First-principles data

Q: What does r2SCAN+rVV10 give for the reaction H2S(g) → SH* + H* (dissociative adsorption) at the two atoms of one dimer (bare As and bare As) on clean InAs(001)-β2(2×4) (the dimer is a top one, 2.96 nm² cell)?
A: The length of the new S-As bond in the product is 2.32 Å and the length of the new H-As bond in the product is 1.51 Å.